Relaxed structures from a DFT study of interstitial F in a stack of amorphous HfO2 and amorphous SiO2 between TiN(001) electrodes with 1.7 more O per nm²

They can include metastable forms and reference structures, such as a clean host or a free molecule. Learned potentials proposed many of the starting structures, and made any amorphous part.

A periodic cell (FHf35N65O122Si24Ti65), relaxed in r2SCAN:
312
Lattice="10.79 0 0 0 10.79 0 -0.2897 2.055 31.5144" pbc="T T T"
N 6.414 0.304 0.045
N 3.961 1.959 0.047
N 5.566 4.432 0.024
N 0.593 7.735 0.014
N 8.886 9.419 0.036
N 2.277 10.235 0.032
N 8.086 2.751 0.104
Ti 3.514 4.029 0.144
N 9.729 5.289 0.075
Ti 1.031 5.71 0.142
Ti 5.145 6.505 0.148
N 7.218 6.892 0.075
Ti 2.677 8.155 0.146
N 4.714 8.562 0.067
Ti 4.337 10.639 0.079
Ti 5.992 2.346 0.164
Ti 6.448 0.278 2.146
N 8.505 0.702 2.1
Ti 10.574 1.116 2.069
N 1.841 1.532 2.075
Ti 3.891 1.929 2.129
N 6.009 2.356 2.126
Ti 8.141 2.766 2.123
N 10.158 3.193 2.089
Ti 1.402 3.556 2.131
N 3.506 4.019 2.123
N 7.662 4.841 2.108
Ti 9.696 5.266 2.123
N 1.006 5.681 2.114
Ti 3.085 6.093 2.13
N 5.173 6.513 2.129
Ti 7.277 6.936 2.128
N 9.314 7.346 2.099
Ti 0.544 7.779 2.139
N 2.663 8.178 2.116
N 6.839 9.001 2.094
Ti 8.904 9.424 2.114
N 0.179 9.841 2.07
Ti 2.233 10.289 2.123
N 4.343 10.662 2.112
Ti 5.625 4.443 2.163
Ti 4.779 8.6 2.155
N 6.426 0.283 4.241
N 10.569 1.124 4.232
N 3.916 1.952 4.245
Ti 6.009 2.356 4.224
N 8.082 2.775 4.247
N 1.426 3.61 4.235
Ti 3.498 4.03 4.225
N 5.588 4.439 4.245
N 9.73 5.27 4.238
Ti 1.021 5.698 4.211
Ti 5.16 6.517 4.228
N 0.6 7.769 4.232
Ti 2.674 8.172 4.232
N 4.764 8.59 4.247
Ti 6.847 9.009 4.235
N 8.91 9.419 4.229
Ti 0.184 9.84 4.23
N 2.26 10.258 4.232
Ti 4.343 10.671 4.226
Ti 8.499 0.711 4.297
Ti 1.845 1.538 4.277
Ti 10.144 3.191 4.285
Ti 7.669 4.845 4.278
N 3.09 6.105 4.261
N 7.251 6.926 4.252
Ti 9.32 7.34 4.284
N 6 2.362 6.338
Ti 1.405 3.629 6.345
N 3.496 4.041 6.335
Ti 5.58 4.458 6.326
Ti 9.735 5.279 6.341
N 5.173 6.521 6.345
Ti 0.607 7.778 6.332
Ti 4.778 8.583 6.335
Ti 8.919 9.409 6.342
Ti 2.26 10.259 6.337
Ti 6.435 11.052 6.334
N 8.498 0.701 6.372
Ti 10.575 1.105 6.378
N 1.84 1.547 6.363
Ti 3.913 1.978 6.392
Ti 8.068 2.785 6.379
N 10.139 3.194 6.397
N 7.659 4.852 6.38
N 1.015 5.703 6.367
Ti 3.106 6.107 6.412
Ti 7.238 6.929 6.395
N 9.326 7.343 6.394
N 2.688 8.187 6.361
N 6.847 9.003 6.402
N 0.198 9.839 6.383
N 4.346 10.669 6.356
Ti 8.478 0.653 8.43
Ti 1.8 1.56 8.412
Ti 5.995 2.363 8.417
N 1.395 3.659 8.448
Ti 3.47 4.088 8.396
N 5.558 4.451 8.37
N 9.74 5.264 8.429
Ti 5.175 6.538 8.429
N 0.616 7.776 8.448
N 4.79 8.618 8.424
N 8.946 9.408 8.424
N 2.3 10.276 8.432
Ti 4.375 10.605 8.364
N 6.406 11.063 8.448
N 3.9 1.959 8.489
Ti 10.151 3.257 8.455
Ti 7.646 4.802 8.469
Ti 0.976 5.736 8.472
Ti 9.379 7.342 8.483
Ti 2.689 8.228 8.469
Ti 0.231 9.78 8.504
N 10.577 1.105 8.57
N 8.066 2.763 8.596
N 3.1 6.135 8.604
N 7.256 6.922 8.56
Ti 6.854 9.066 8.566
O 5.905 2.468 10.399
O 7.602 4.779 10.497
O 5.206 6.501 10.527
O 2.83 8.169 10.506
O 0.527 9.911 10.507
O 8.532 11.452 10.451
O 1.716 1.938 10.583
Hf 3.885 2.1 10.616
O 3.172 4.081 10.583
O 1.05 5.843 10.625
O 9.266 7.115 10.57
O 7.147 8.919 10.602
O 10.129 3.062 10.667
Hf 3.275 6.214 10.826
Hf 7.205 6.803 10.757
Hf 10.621 0.991 11.014
Hf 7.82 2.75 10.963
O 3.927 10.881 11.186
Hf 1.092 3.925 11.418
Hf 2.246 9.742 11.685
Hf 7.88 10.187 12.036
Hf 10.5 7.012 12.077
O 6.806 1.181 12.459
O 9.352 1.19 12.633
O 4.238 2.308 12.573
O 1.067 11.206 12.564
O 10.547 5.012 12.676
O 2.588 5.446 12.726
O 1.389 8.064 12.673
O 9.425 8.903 12.674
O 7.958 3.544 12.847
O 7.166 6.738 12.87
O 5.117 4.655 13.045
O 6.091 9.582 12.969
Hf 4.869 11.285 13.248
O 1.589 2.986 13.321
O 4.206 7.572 13.401
O 3.098 10.315 13.701
Hf 3.507 3.789 13.781
Hf 6.831 4.899 13.817
Hf 8.038 1.801 14.076
Hf 2.463 7.084 14.086
Hf 5.976 7.95 14.138
O 10.13 6.968 14.204
Hf 1.741 1.052 14.344
O 8.219 10.428 14.387
Hf 10.412 4.903 14.693
Hf 9.712 9 14.687
O 3.635 1.84 14.798
O 9.618 3.014 15.014
O 5.967 11.578 14.952
O 6.676 3.23 15.132
O 1.521 5.564 15.144
O 0.093 10.729 15.062
O 5.912 6.19 15.191
O 8.389 5.235 15.53
O 1.742 8.462 15.454
O 7.897 8.225 15.553
O 4.102 4.086 15.727
O 5.252 9.102 15.751
O 8.152 1.481 16.189
O 1.258 2.058 16.237
Hf 7.061 10.262 16.219
Hf 5.031 2.165 16.258
O 3.38 6.915 16.289
Hf 10.188 1.153 16.586
Hf 3.374 9.219 16.574
O 10.263 8.033 16.729
Hf 8.12 3.514 16.763
O 10.519 5.454 16.834
Hf 4.909 5.606 16.787
O 3.097 11.103 16.84
Hf 1.245 6.854 16.879
Hf 8.564 6.767 16.992
O 9.001 10.254 17.198
O 6.127 3.846 17.488
O 6.06 11.528 17.509
O 9.855 2.877 17.639
O 6.6 6.688 17.66
Hf 2.156 1.789 18.079
O 4.116 2.425 18.135
O 1.619 8.664 18.094
O 6.846 9.247 18.111
O 0.483 11.083 18.087
O 8.546 4.958 18.29
O 2.073 3.964 18.448
Hf 10.313 9.31 18.413
O 4.088 9.031 18.542
Hf 0.07 4.286 18.643
O 4.291 6.247 18.608
O 1.133 6.203 18.822
O 9.007 7.461 18.985
Hf 5.662 7.847 19.033
O 7.55 2.054 19.104
Hf 5.83 2.987 19.298
Hf 7.061 10.898 19.272
F 0.652 2.436 19.54
O 2.724 11.328 19.84
Hf 2.779 5.555 19.865
Hf 2.492 9.114 19.865
O 9 10.271 19.972
Hf 8.348 5.893 20.127
O 5.37 11.919 20.141
O 0.444 9.242 20.405
O 4.518 4.416 20.48
O 6.984 4.24 20.578
O 10.06 4.713 20.56
O 6.223 6.58 20.562
O 3.057 7.444 20.614
O 6.299 9.305 20.586
Si 3.936 11.648 20.859
Si 5.775 5.146 21.223
Si 9.999 9.966 21.234
O 1.676 4.948 21.436
O 4.102 10.161 21.562
O 3.765 2.066 21.919
Si 0.235 4.47 21.933
O 8.345 6.252 22.041
Si 5.666 9.736 22.004
O 10.575 11.251 21.978
O 9.288 9.007 22.322
O 0.275 2.924 22.37
O 6.48 11.05 22.511
O 5.648 5.106 22.817
Si 0.414 12.281 23.042
O 10.351 5.203 23.209
O 5.611 8.662 23.194
O 1.96 11.866 23.331
Si 3.359 1.846 23.506
O 6.522 2.73 23.459
Si 8.889 5.862 23.495
O 0.637 8.401 23.646
Si 9.81 8.583 23.814
Si 6.198 11.98 23.832
Si 6.365 4.254 24.018
O 3.179 9.139 24.015
O 4.598 11.793 24.137
O 7.831 4.895 24.27
O 9.097 7.236 24.32
O 3.187 3.155 24.433
Si 4.611 8.513 24.458
O 10.484 12.138 24.477
Si 1.762 8.831 24.735
O 4.345 6.957 24.8
O 9.548 9.741 24.9
O 7.091 11.461 25.033
O 5.404 4.217 25.325
O 1.257 10.164 25.475
Si -0.213 10.857 25.487
Si 3.86 3.877 25.745
O 1.982 7.62 25.789
O 5.138 9.162 25.847
O 2.984 5.194 26.073
Si 3.317 6.746 26.062
Si 7.172 11.573 26.658
O 7.884 2.201 26.953
O 10.276 11.303 26.974
O 3.784 3.081 27.134
O 7.885 10.204 27.14
O 5.641 11.709 27.179
O 4.04 7.339 27.396
Si 4.941 8.703 27.422
O 8.242 4.808 27.586
O 8.704 7.499 27.607
O 1.718 12.426 27.635
O 10.2 2.994 27.8
Si 8.602 3.26 27.963
Si 0.14 12.353 28.029
O 6.347 8.459 28.135
Si 7.933 8.88 28.101
O 4.19 9.871 28.282
Si 2.854 2.532 28.359
Si 8.565 6.123 28.523
Si 5.02 11.259 28.606
O 3.948 12.375 29.201
O 2.128 3.517 29.39
O 9.832 5.648 29.437
O 8.121 2.915 29.463
O 8.692 9.295 29.462
O -0.061 11.818 29.512
O 7.373 6.506 29.556
O 6.257 11.053 29.58
Ti 8.178 2.784 31.284
Ti 1.647 3.592 31.259
Ti 9.924 5.286 31.263
Ti 8.98 9.368 31.271
Ti 7.323 6.86 31.365
Ti 6.536 11.078 31.439
Ti -0.102 11.858 31.356
N 10.302 3.208 31.508
N 1.165 5.658 31.498
N 2.8 8.151 31.496

A periodic cell (FHf35N65O122Si24Ti65), relaxed in r2SCAN:
312
Lattice="10.79 0 0 0 10.79 0 -0.2897 2.055 31.5144" pbc="T T T"
N 6.412 0.301 0.048
N 5.564 4.428 0.026
N 0.591 7.732 0.014
N 8.884 9.416 0.036
N 2.275 10.231 0.032
N 3.959 1.955 0.05
N 8.084 2.749 0.106
Ti 3.511 4.025 0.147
N 9.726 5.286 0.077
Ti 1.029 5.706 0.144
N 7.216 6.889 0.076
Ti 2.676 8.152 0.147
N 4.712 8.559 0.067
Ti 4.335 10.637 0.081
Ti 5.99 2.342 0.167
Ti 5.144 6.502 0.15
Ti 6.446 0.274 2.149
N 8.503 0.697 2.102
Ti 10.572 1.111 2.07
N 1.839 1.528 2.076
Ti 3.888 1.924 2.132
N 6.007 2.351 2.13
Ti 8.139 2.761 2.125
N 10.155 3.188 2.091
Ti 1.399 3.551 2.133
N 3.504 4.014 2.126
N 7.659 4.836 2.111
Ti 9.694 5.262 2.125
N 1.004 5.677 2.116
Ti 3.083 6.088 2.132
N 5.171 6.509 2.131
Ti 7.275 6.932 2.13
N 9.311 7.342 2.101
Ti 0.542 7.774 2.14
N 2.661 8.173 2.117
N 6.837 8.996 2.096
Ti 8.902 9.42 2.115
N 0.177 9.837 2.07
Ti 2.231 10.284 2.124
N 4.341 10.657 2.115
Ti 5.623 4.438 2.166
Ti 4.776 8.595 2.156
N 6.424 0.277 4.244
N 10.566 1.118 4.234
N 3.914 1.945 4.248
Ti 6.008 2.349 4.227
N 8.08 2.769 4.25
N 1.424 3.603 4.237
Ti 3.496 4.024 4.228
N 5.587 4.433 4.248
N 9.728 5.264 4.24
Ti 1.019 5.691 4.212
Ti 5.158 6.511 4.231
N 0.598 7.763 4.233
Ti 2.672 8.166 4.235
N 4.762 8.584 4.249
Ti 6.845 9.003 4.237
N 8.908 9.413 4.232
Ti 0.182 9.833 4.232
N 2.258 10.252 4.234
Ti 4.341 10.665 4.228
Ti 8.497 0.704 4.3
Ti 1.843 1.531 4.279
Ti 10.141 3.184 4.287
Ti 7.667 4.839 4.281
N 3.088 6.099 4.262
N 7.249 6.92 4.255
Ti 9.317 7.334 4.286
N 5.999 2.353 6.343
Ti 1.402 3.621 6.347
N 3.494 4.033 6.337
Ti 5.579 4.449 6.329
Ti 9.732 5.27 6.343
N 5.172 6.513 6.348
Ti 0.604 7.769 6.333
Ti 4.778 8.576 6.338
Ti 8.916 9.401 6.345
Ti 2.259 10.251 6.339
Ti 6.434 11.044 6.338
N 8.496 0.693 6.377
Ti 10.572 1.097 6.38
N 1.838 1.54 6.365
Ti 3.912 1.97 6.395
Ti 8.066 2.777 6.383
N 10.137 3.186 6.4
N 7.657 4.844 6.384
N 1.012 5.695 6.368
Ti 3.105 6.099 6.412
Ti 7.236 6.921 6.4
N 9.324 7.335 6.397
N 2.687 8.179 6.361
N 6.845 8.995 6.407
N 0.195 9.831 6.385
N 4.345 10.661 6.359
Ti 8.475 0.644 8.437
Ti 1.799 1.55 8.414
Ti 5.995 2.354 8.423
N 1.392 3.649 8.45
Ti 3.47 4.077 8.398
N 5.557 4.441 8.374
N 9.738 5.254 8.432
Ti 5.174 6.529 8.432
N 0.613 7.767 8.448
N 4.79 8.608 8.427
N 8.943 9.398 8.428
N 2.298 10.268 8.434
Ti 4.374 10.596 8.369
N 3.9 1.95 8.491
Ti 10.148 3.247 8.458
Ti 7.645 4.79 8.475
Ti 0.972 5.726 8.474
Ti 9.376 7.333 8.487
Ti 2.687 8.219 8.465
Ti 0.228 9.769 8.505
N 6.405 11.054 8.453
N 10.575 1.095 8.573
N 8.065 2.752 8.601
N 3.098 6.125 8.601
N 7.254 6.912 8.567
Ti 6.853 9.056 8.574
O 5.907 2.456 10.41
O 7.603 4.763 10.508
O 5.201 6.49 10.533
O 2.832 8.157 10.501
O 0.523 9.897 10.505
O 8.534 11.437 10.461
O 1.716 1.927 10.581
Hf 3.887 2.09 10.617
O 3.176 4.068 10.571
O 1.046 5.83 10.616
O 9.26 7.109 10.575
O 7.15 8.906 10.617
O 10.125 3.05 10.666
Hf 3.267 6.201 10.82
Hf 7.201 6.786 10.764
Hf 10.62 0.981 11.011
Hf 7.822 2.737 10.982
O 3.935 10.866 11.177
Hf 1.093 3.915 11.413
Hf 2.249 9.722 11.677
Hf 10.489 7.006 12.085
Hf 7.892 10.167 12.054
O 6.816 1.168 12.469
O 9.36 1.187 12.64
O 4.21 2.288 12.582
O 1.067 11.184 12.553
O 10.541 4.996 12.666
O 2.582 5.416 12.704
O 1.386 8.047 12.663
O 9.43 8.885 12.708
O 7.968 3.528 12.874
O 7.155 6.709 12.88
O 6.098 9.564 12.984
O 5.124 4.621 13.064
Hf 4.875 11.27 13.24
O 1.57 2.966 13.319
O 4.177 7.547 13.428
O 3.104 10.303 13.685
Hf 3.49 3.79 13.79
Hf 6.833 4.879 13.846
Hf 8.052 1.777 14.097
Hf 2.42 7.045 14.098
Hf 5.955 7.919 14.135
O 10.138 6.939 14.206
Hf 1.744 1.033 14.318
O 8.237 10.421 14.401
Hf 10.423 4.871 14.68
Hf 9.739 8.977 14.735
O 3.63 1.84 14.818
O 5.976 11.573 14.945
O 9.624 2.975 15.073
O 1.536 5.481 15.124
O 0.121 10.723 15.067
O 6.704 3.2 15.166
O 5.924 6.176 15.225
O 8.384 5.191 15.538
O 7.902 8.206 15.55
O 1.72 8.394 15.466
O 4.145 4.097 15.704
O 5.275 9.071 15.761
O 8.159 1.445 16.239
O 1.263 2.04 16.227
Hf 5.065 2.199 16.223
O 3.41 6.896 16.238
Hf 7.063 10.255 16.217
Hf 10.195 1.128 16.607
Hf 3.379 9.096 16.558
O 10.284 7.943 16.742
O 3.108 11.003 16.749
Hf 8.143 3.473 16.821
O 10.498 5.436 16.797
Hf 4.904 5.611 16.825
Hf 1.34 6.69 16.998
Hf 8.559 6.746 16.953
O 9.081 10.173 17.115
O 6.119 3.874 17.497
O 6.024 11.56 17.498
O 9.89 2.842 17.723
O 6.608 6.685 17.686
Hf 2.214 1.539 17.933
O 2.074 4.835 18.004
O 4.017 2.494 18.095
O 1.678 8.634 18.051
O 6.869 9.314 18.107
O 0.507 11.047 18.116
O 8.599 4.962 18.291
Hf 10.298 9.175 18.399
O 4.108 9.087 18.546
Hf 0.053 4.42 18.589
O 4.278 6.399 18.608
O 0.772 6.466 19.041
O 8.896 7.515 18.971
Hf 5.691 7.902 19.031
O 7.499 2.125 19.072
F 1.179 2.811 19.308
Hf 5.753 3.036 19.289
Hf 7.037 10.958 19.273
Hf 2.683 5.74 19.829
Hf 2.469 9.167 19.831
O 8.983 10.31 19.935
O 2.721 11.324 19.854
Hf 8.31 5.914 20.114
O 5.336 11.967 20.126
O 4.429 4.52 20.429
O 0.426 9.258 20.374
O 6.901 4.295 20.54
O 9.983 4.652 20.539
O 6.192 6.644 20.584
O 6.3 9.365 20.584
O 3.028 7.54 20.658
Si 3.924 11.676 20.878
Si 5.695 5.208 21.196
Si 9.984 9.997 21.192
O 1.618 4.954 21.336
O 4.114 10.208 21.594
O 3.754 2.11 21.918
Si 0.194 4.464 21.879
O 10.586 11.272 21.936
O 8.351 6.29 22.014
Si 5.677 9.779 22.011
O 0.304 2.923 22.324
O 9.285 9.043 22.296
O 6.494 11.095 22.506
O 5.599 5.121 22.792
Si 0.422 12.288 23.017
O 10.329 5.186 23.175
O 5.629 8.701 23.198
O 1.966 11.87 23.319
Si 3.353 1.871 23.507
O 6.527 2.766 23.451
Si 8.887 5.886 23.466
O 0.648 8.443 23.615
Si 9.82 8.614 23.782
Si 6.205 12.019 23.831
Si 6.342 4.292 23.994
O 3.191 9.172 24.015
O 4.604 11.831 24.131
O 7.8 4.951 24.239
O 9.125 7.256 24.288
O 3.165 3.171 24.439
O 10.483 12.152 24.448
Si 4.622 8.541 24.456
Si 1.767 8.86 24.716
O 4.348 6.984 24.79
O 9.549 9.761 24.878
O 7.093 11.489 25.031
O 5.389 4.242 25.307
O 1.256 10.187 25.464
Si -0.214 10.877 25.468
Si 3.849 3.9 25.742
O 1.977 7.641 25.764
O 5.148 9.184 25.848
Si 3.313 6.771 26.046
O 2.977 5.22 26.064
Si 7.174 11.586 26.658
O 7.888 2.211 26.957
O 10.274 11.328 26.955
O 3.779 3.106 27.134
O 7.884 10.212 27.136
O 5.643 11.725 27.18
O 4.03 7.362 27.384
Si 4.94 8.72 27.419
O 8.241 4.815 27.587
O 8.699 7.505 27.606
O 1.72 12.437 27.633
O 10.203 3.006 27.809
Si 8.604 3.269 27.968
Si 0.141 12.362 28.026
O 6.343 8.468 28.136
Si 7.93 8.888 28.1
O 4.188 9.887 28.278
Si 2.853 2.546 28.359
Si 8.562 6.13 28.523
Si 5.021 11.272 28.606
O 3.95 12.39 29.199
O 2.124 3.525 29.392
O 9.829 5.654 29.438
O 8.12 2.921 29.466
O 8.688 9.3 29.462
O -0.062 11.815 29.505
O 7.369 6.51 29.558
O 6.256 11.059 29.581
Ti 8.176 2.782 31.287
Ti 1.644 3.589 31.263
Ti 9.921 5.284 31.263
Ti 8.977 9.366 31.272
Ti 7.32 6.857 31.368
Ti 6.533 11.075 31.441
Ti -0.103 11.854 31.351
N 10.299 3.204 31.509
N 1.163 5.655 31.501
N 2.797 8.147 31.497

A periodic cell (FHf35N65O122Si24Ti65), relaxed in r2SCAN:
312
Lattice="10.79 0 0 0 10.79 0 -0.2897 2.055 31.5144" pbc="T T T"
N 5.555 4.421 0.03
N 0.582 7.726 0.014
N 8.877 9.41 0.037
N 2.265 10.224 0.03
N 6.404 0.295 0.052
N 3.952 1.949 0.054
N 8.075 2.744 0.109
N 9.717 5.28 0.081
Ti 1.02 5.698 0.146
N 7.206 6.883 0.08
Ti 2.667 8.145 0.148
N 4.703 8.552 0.068
Ti 4.327 10.632 0.083
Ti 5.983 2.335 0.171
Ti 3.504 4.018 0.15
Ti 5.135 6.495 0.154
N 8.495 0.689 2.104
Ti 10.564 1.101 2.072
N 1.83 1.519 2.078
Ti 3.88 1.915 2.135
N 5.999 2.343 2.134
Ti 8.131 2.753 2.129
N 10.147 3.18 2.094
Ti 1.39 3.543 2.135
N 3.496 4.006 2.129
N 7.651 4.829 2.115
Ti 9.685 5.255 2.128
N 0.996 5.669 2.118
Ti 3.074 6.08 2.135
N 5.162 6.501 2.135
Ti 7.266 6.924 2.134
N 9.303 7.334 2.104
Ti 0.533 7.768 2.142
N 2.653 8.165 2.119
N 6.829 8.988 2.099
Ti 8.895 9.412 2.117
N 0.169 9.828 2.071
Ti 2.221 10.275 2.125
N 4.333 10.649 2.118
Ti 6.439 0.265 2.152
Ti 5.615 4.43 2.17
Ti 4.768 8.588 2.159
N 10.558 1.108 4.237
Ti 6 2.339 4.231
N 1.416 3.594 4.239
Ti 3.488 4.014 4.231
N 9.72 5.254 4.244
Ti 1.01 5.682 4.215
Ti 5.152 6.502 4.235
N 0.59 7.753 4.235
Ti 2.664 8.157 4.237
Ti 6.838 8.993 4.24
N 8.9 9.403 4.236
Ti 0.173 9.824 4.237
N 2.25 10.243 4.237
Ti 4.334 10.655 4.232
N 6.416 11.057 4.249
Ti 8.489 0.693 4.303
Ti 1.835 1.521 4.28
N 3.907 1.935 4.251
N 8.072 2.759 4.254
Ti 10.133 3.174 4.29
N 5.579 4.423 4.252
Ti 7.659 4.829 4.284
N 3.08 6.089 4.263
N 7.241 6.91 4.261
Ti 9.309 7.324 4.289
N 4.755 8.574 4.252
N 5.992 2.341 6.348
Ti 1.394 3.61 6.349
N 3.487 4.022 6.338
Ti 5.574 4.437 6.333
Ti 9.722 5.259 6.347
Ti 0.594 7.758 6.336
Ti 4.773 8.565 6.343
Ti 2.252 10.241 6.343
Ti 6.427 11.03 6.345
N 8.488 0.68 6.382
Ti 10.563 1.086 6.385
N 1.831 1.528 6.367
Ti 3.906 1.958 6.397
Ti 8.058 2.764 6.386
N 10.129 3.174 6.402
N 7.65 4.832 6.39
N 1.004 5.684 6.369
Ti 3.098 6.089 6.411
N 5.165 6.502 6.352
Ti 7.229 6.909 6.407
N 9.316 7.323 6.404
N 2.679 8.168 6.361
N 6.838 8.982 6.414
Ti 8.906 9.388 6.351
N 0.187 9.819 6.387
N 4.338 10.649 6.364
Ti 8.463 0.629 8.446
Ti 1.795 1.54 8.416
Ti 5.992 2.343 8.429
Ti 3.464 4.067 8.396
N 5.551 4.427 8.379
N 9.73 5.241 8.437
Ti 5.174 6.516 8.434
N 0.605 7.754 8.449
N 4.785 8.595 8.431
N 8.933 9.383 8.435
N 2.292 10.256 8.442
Ti 4.37 10.583 8.377
N 3.895 1.939 8.49
Ti 10.137 3.233 8.46
N 1.384 3.639 8.45
Ti 7.64 4.773 8.485
Ti 0.963 5.715 8.474
Ti 9.365 7.317 8.499
Ti 2.68 8.207 8.46
Ti 0.218 9.755 8.503
N 6.399 11.039 8.461
N 10.568 1.084 8.575
N 8.058 2.736 8.606
N 3.093 6.114 8.594
N 7.248 6.894 8.585
Ti 6.849 9.037 8.592
O 5.904 2.443 10.422
O 7.603 4.734 10.523
O 5.2 6.468 10.534
O 2.828 8.146 10.489
O 0.501 9.884 10.5
O 8.525 11.411 10.467
O 1.712 1.924 10.571
Hf 3.884 2.088 10.618
O 3.178 4.061 10.558
O 1.036 5.815 10.607
O 9.249 7.084 10.597
O 7.148 8.876 10.647
O 10.111 3.036 10.661
Hf 3.265 6.193 10.812
Hf 7.195 6.75 10.794
Hf 10.607 0.973 10.994
Hf 7.818 2.71 11.013
O 3.949 10.853 11.161
Hf 1.085 3.907 11.397
Hf 2.244 9.718 11.642
Hf 10.479 6.969 12.109
Hf 7.909 10.123 12.087
O 6.813 1.13 12.467
O 1.085 11.198 12.516
O 9.352 1.173 12.633
O 4.161 2.273 12.59
O 1.366 8.055 12.638
O 10.532 4.948 12.657
O 2.583 5.415 12.669
O 9.432 8.823 12.765
O 7.944 3.494 12.923
O 7.131 6.647 12.922
O 6.12 9.52 13.044
O 5.133 4.587 13.116
Hf 4.877 11.243 13.213
O 1.52 2.983 13.353
O 4.177 7.507 13.35
O 3.106 10.269 13.653
Hf 3.46 3.806 13.811
Hf 6.822 4.84 13.937
Hf 8.053 1.728 14.118
Hf 2.415 7.071 14.058
O 10.192 6.86 14.235
Hf 5.913 7.846 14.158
Hf 1.756 1.016 14.281
O 8.273 10.4 14.398
Hf 10.48 4.724 14.68
O 3.619 1.823 14.811
Hf 9.807 8.905 14.795
O 5.975 11.557 14.925
O 1.637 5.431 15.032
O 0.188 10.679 15.007
O 9.64 2.834 15.1
O 6.745 3.14 15.26
O 5.98 6.138 15.348
O 7.876 8.167 15.517
O 1.639 8.339 15.491
O 8.48 5.102 15.598
O 4.178 4.071 15.688
O 5.263 9.049 15.79
O 3.483 6.976 16.09
O 1.26 2.018 16.221
Hf 5.028 2.18 16.209
Hf 7.054 10.213 16.163
O 8.165 1.322 16.304
Hf 3.362 9.056 16.6
Hf 10.223 11.838 16.55
O 3.112 10.979 16.699
O 0.001 5.013 16.763
O 10.256 7.651 16.799
Hf 8.071 3.324 16.946
Hf 4.75 5.613 16.946
Hf 1.446 6.484 16.922
Hf 8.398 6.704 16.873
O 9.244 9.974 16.886
O 6.072 3.944 17.533
O 5.996 11.535 17.466
O 9.837 2.651 17.816
O 2.771 5.136 17.779
O 6.628 6.685 17.82
Hf 2.206 1.469 17.903
O 4.003 2.467 18.084
O 1.682 8.47 18.093
O 6.97 9.368 18.093
O 0.553 10.97 18.081
O 8.651 4.938 18.291
Hf 10.301 9.04 18.334
Hf -0.164 4.312 18.63
O 4.116 9.196 18.586
O 4.349 6.63 18.711
O 7.443 2.24 18.944
O 0.847 6.094 18.944
O 8.921 7.526 19.02
F 1.384 3.038 19.143
Hf 5.746 8.009 19.082
Hf 7.027 11.042 19.222
Hf 5.655 3.107 19.29
Hf 2.713 5.78 19.808
Hf 2.446 9.189 19.828
O 8.985 10.399 19.846
O 2.697 11.366 19.884
Hf 8.274 5.96 20.131
O 5.339 12.016 20.111
O 0.385 9.243 20.319
O 4.426 4.584 20.415
O 6.873 4.347 20.53
O 9.929 4.675 20.603
O 6.348 9.463 20.584
O 6.191 6.722 20.652
O 2.924 7.57 20.694
Si 3.928 11.712 20.875
Si 9.972 10.055 21.11
Si 5.69 5.27 21.211
O 1.624 5.031 21.365
O 4.147 10.256 21.595
O -0.163 11.317 21.849
O 3.785 2.162 21.906
Si 0.209 4.523 21.9
O 8.363 6.346 22.015
Si 5.712 9.854 22.017
O 9.262 9.134 22.243
O 0.332 2.965 22.294
O 6.521 11.172 22.509
O 5.578 5.142 22.799
Si 0.444 1.528 22.962
O 10.324 5.215 23.206
O 5.655 8.762 23.191
O 1.989 11.901 23.273
Si 3.367 1.913 23.493
O 6.558 2.82 23.484
Si 8.893 5.944 23.472
O 0.643 8.524 23.545
Si 9.813 8.691 23.723
Si 6.223 12.072 23.846
Si 6.341 4.345 24.014
O 3.198 9.215 23.977
O 4.618 11.879 24.125
O 7.785 5.037 24.249
O 9.135 7.333 24.255
O 3.163 3.203 24.435
Si 4.626 8.587 24.434
O 10.498 12.184 24.387
Si 1.764 8.906 24.66
O 4.349 7.027 24.758
O 9.546 9.822 24.836
O 7.098 11.511 25.039
O 5.38 4.286 25.319
O 1.26 10.226 25.427
Si -0.207 10.925 25.429
Si 3.838 3.936 25.742
O 1.959 7.67 25.691
O 5.14 9.226 25.831
O 2.964 5.26 26.036
Si 3.297 6.812 26.002
Si 7.182 11.601 26.666
O 10.278 11.376 26.913
O 7.899 2.224 26.96
O 3.762 3.147 27.134
O 7.888 10.224 27.14
O 5.65 11.75 27.185
O 3.998 7.406 27.346
Si 4.926 8.75 27.398
O 8.232 4.823 27.591
O 8.688 7.511 27.606
O 1.722 12.451 27.634
O 10.205 3.025 27.826
Si 8.605 3.281 27.979
Si 0.14 12.377 28.02
O 6.328 8.478 28.111
Si 7.918 8.893 28.098
O 4.18 9.915 28.264
Si 2.848 2.567 28.362
Si 8.552 6.139 28.528
Si 5.02 11.292 28.605
O 3.953 12.414 29.196
O 2.114 3.535 29.399
O 9.817 5.658 29.442
O 8.112 2.923 29.471
O 8.671 9.297 29.465
O -0.072 11.805 29.49
O 7.356 6.519 29.559
O 6.248 11.06 29.583
Ti 8.169 2.776 31.292
Ti 1.632 3.585 31.271
Ti 9.91 5.28 31.266
Ti 8.967 9.359 31.275
Ti -0.111 11.846 31.341
Ti 7.311 6.852 31.373
Ti 6.523 11.069 31.445
N 10.291 3.196 31.51
N 1.153 5.65 31.505
N 2.789 8.14 31.5
